Computed values

Within r²SCAN, a (131) slab of orthorhombic niobium beryllium boride (Nb3Be2B4) (Cmmm) is found to have a work function Φ of 4.5 eV. A (0001) slab of hexagonal Hf5NiPb3 intermetallic (P6_3/mcm) (no spin) was studied in r2SCAN+rVV10, where its work function Φ equals 3.6 eV. Within r²SCAN, a (211) slab of tetragonal Ta4Nb4Ru intermetallic (I4/mmm) is found to have a work function Φ of 4.0 eV. Within r²SCAN, the (111) surface of Nb6OsPt (Pm-3) is found to have a work function Φ of 3.7 eV. The (110) surface of LiPd7 (Fm-3m) was studied in r²SCAN, where its work function Φ equals 4.6 eV. A (331) slab of full-Heusler Ni2NbSn (no spin) was studied in r²SCAN, where its work function Φ equals 4.6 eV. Within r²SCAN, the (010) surface of LuFe4Ge2 (Pnnm) is found to have a work function Φ of 3.6 eV. Within r²SCAN, the (112) surface of ZrMo2Al4 (I4/mmm) is found to have a work function Φ of 4.4 eV. Within r²SCAN, a (10-2) slab of monoclinic hafnium zirconium oxide (HfZrO) (P2_1/c) is found to have a work function Φ of 3.6 eV. The (100) surface of ScMo2O6 (P42/mnm) was studied in r²SCAN, where its work function Φ equals 4.8 eV. Within r²SCAN, a (10-10) slab of hexagonal zinc titanium nitride (ZnTi4N3) (P6_3/mmc) is found to have a work function Φ of 3.2 eV. A (111) slab of cubic Nb6FeRh intermetallic (Pm-3) was studied in r²SCAN, where its work function Φ equals 3.6 eV. Within r²SCAN, a (201) slab of trigonal Hf6CN2 (P-31m) is found to have a work function Φ of 4.0 eV. Within r²SCAN, a (110) slab of cubic Ca2Ir intermetallic (Fm-3m) is found to have a work function Φ of 2.7 eV. A (110) slab of tetragonal lanthanum ruthenium telluride (La5RuTe4) (I4/m) was studied in r2SCAN+rVV10, where its work function Φ equals 3.2 eV. A (10-11) slab of rhombohedral Ca2RhZn6 intermetallic (R-3m) was studied in r²SCAN, where its work function Φ equals 3.1 eV. A (010) slab of triclinic iron indium silicide (Fe3In3Si2) (P-1) was studied in r²SCAN, where its work function Φ equals 4.2 eV. Within r²SCAN, a (110) slab of tetragonal TiIn intermetallic (P4/mmm) is found to have a work function Φ of 4.2 eV. The (001) surface of SrAu4Cd2 (I4/mmm) was studied in r²SCAN, where its work function Φ equals 4.0 eV. A (231) slab of tetragonal FePt4 intermetallic (I4/m) was studied in r²SCAN, where its work function Φ equals 5.2 eV. A (201) slab of cubic palladium silicide (PdSi) (P2_13) was studied in r²SCAN, where its work function Φ equals 4.7 eV. Within r²SCAN, a (01-18) slab of rhombohedral Ta6Zn7 intermetallic (R-3m) is found to have a work function Φ of 4.4 eV. The (001) surface of La3Pt2Zn3 (Cmcm) was studied in r²SCAN, where its work function Φ equals 3.5 eV. The (21-30) surface of Ta2Cr3Si (P63/mmc) (no spin) was studied in r2SCAN+rVV10, where its work function Φ equals 4.2 eV. A (110) slab of tetragonal TiRuGa intermetallic (I4mm) was studied in r²SCAN, where its work function Φ equals 4.6 eV. Within r²SCAN, a (0001) slab of hexagonal CaPd2In intermetallic (P6_3/mmc) is found to have a work function Φ of 2.4 eV. Within r2SCAN+rVV10, a (010) slab of orthorhombic Ru2Ir intermetallic (Cmcm) is found to have a work function Φ of 4.9 eV. A (11-2) slab of monoclinic hafnium arsenide (Hf3As) (C2/c) was studied in r²SCAN, where its work function Φ equals 3.8 eV. A (331) slab of cubic cesium tungsten nitride (CsWN2) (Fd-3m) was studied in r²SCAN, where its work function Φ equals 1.9 eV. The (20-1) surface of Ta2VSe6 (C2/m) was studied in r2SCAN+rVV10, where its work function Φ equals 5.3 eV. A (103) slab of tetragonal neodymium nickel germanide (NdNi2Ge2) (I4/mmm) (no spin) was studied in r²SCAN, where its work function Φ equals 4.0 eV. Within r²SCAN, the (010) surface of Ti5NbC3 (C2/m) is found to have a work function Φ of 3.5 eV.